First-principles data

We ran r2SCAN+D3(BJ) on a sheet of CaO4Cl2 (space group Ccce) (1 layer) and found that its electron affinity (EA) is 1.58 eV.
We ran HSEsol on the (001) face of orthorhombic CaO2 (calcium peroxide) (space group No. 71) (13.7 Å thin film) and found that its electron affinity (EA) is 0.96 eV.
When a sheet of Sb2SeTe2 (space group P2/m) (3 layers) is calculated with rVV10, the electron affinity (EA) is 4.88 eV.
When the (110) face of monoclinic FH4Na5 (space group No. 12) (9.5 Å thin film) is calculated with hybrid DFT (HSE06), the electron affinity (EA) is 1.05 eV.
We ran HSE12s on a two-dimensional (2D) nanosheet of orthorhombic AlOCl (aluminum oxychloride) (space group No. 29) (2-layer) and found that its electron affinity (EA) is 3.37 eV.
When a (100) film of TlHBr2 (about 7 Å thick (on the ordered crystal's own axes)) is calculated with HISS+SOC, the electron affinity (EA) is 3.23 eV.
When the (11-20) face of rhombohedral BaF6Os (space group No. 166) (7.5 Å thin film) is calculated with r2SCAN+rVV10, the electron affinity (EA) is 4.81 eV.
We ran HISS+SOC on the (11-20) face of rhombohedral BiInO3 (bismuth indate) (space group No. 161) (8.8 Å thin film) and found that its electron affinity (EA) is 3.28 eV.
When the (010) surface of NaGaO2 (space group Pna21) (7.2 Å film) is calculated with PBEsol+D3, the electron affinity (EA) is 3.16 eV.
We ran mBEEF on a two-dimensional (2D) nanosheet of rhombohedral InNbO3 (space group No. 148) (2-layer) and found that its electron affinity (EA) is 3.61 eV.
When the (11-20) surface of Cs3GaF6 (space group R-3) (13.4 Å film) is calculated with DFT (PBEsol), the electron affinity (EA) is 1.47 eV.
We ran DFT (r2SCAN) on the (11-20) face of trigonal Bi2CsNa5 (space group No. 156) (5.4 Å thin film) and found that its electron affinity (EA) is 2.19 eV.
When a two-dimensional (2D) nanosheet of monoclinic HfS8SnV2 (space group No. 6) (2-layer) is calculated with HISS (remark: doubtful), the electron affinity (EA) is 6.42 eV.
We ran DFT (r2SCAN) on the (001) surface of NaIn2I3 (space group Immm) (21.5 Å film) and found that its electron affinity (EA) is 3.25 eV.
When the (100) face of orthorhombic Br2LiRb (space group No. 71) (8.5 Å thin film) is calculated with r2SCAN+D3(BJ), the electron affinity (EA) is 1.54 eV.
When the (001) face of pyrite platinum pernitride (4.8 Å thin film) is calculated with DFT (r2SCAN) (remark: doubtful: the cell's symmetry or starting geometry may have kept it from a lower structure), the electron affinity (EA) is 4.84 eV.
We ran DFT (r2SCAN) on the (010) surface of BaCuBiTe3 (space group P21/m) (4.4 Å film) and found that its electron affinity (EA) is 3.20 eV.
When a film, in (010) orientation, of BeS2Zn (film thickness ~7 Å, {110}-oriented with respect to the parent cubic axes, Te in place of the outermost S) is calculated with DFT (PBEsol), the electron affinity (EA) is 3.26 eV.
When the (010) face of monoclinic Al3As2InP2 (space group No. 8) (8.0 Å thin film) is calculated with DFT (PBEsol), the electron affinity (EA) is 4.27 eV.
When a sheet of FeWO4Cl (space group P4/nmm) (1 layer) is calculated with r2SCAN+rVV10+SOC (remark: not the ground state), the electron affinity (EA) is 6.44 eV.
When the (010) surface of MgHgZnS3 (space group Imm2) (4.0 Å film) is calculated with DFT (PBEsol), the electron affinity (EA) is 3.92 eV.
When the (010) face of monoclinic Al2InSb3 (space group No. 9) (20.0 Å thin film) is calculated with WC, the electron affinity (EA) is 4.01 eV.
We ran DFT (r2SCAN) on the (001) face of triclinic Br3CsIn (space group No. 2) (8.7 Å thin film) and found that its electron affinity (EA) is 2.67 eV.
We ran hybrid DFT (HSE06) on the (101) face of tetragonal Gd2O2Te (gadolinium oxytelluride) (space group No. 139) (11.2 Å thin film) and found that its electron affinity (EA) is 1.19 eV.